First-principles data

* Ba2LuO3F in P4/nmm: HSEsol computed E_gap 4.7 eV
* LiBaSb in Amm2: HSEsol computed E_gap 0.5 eV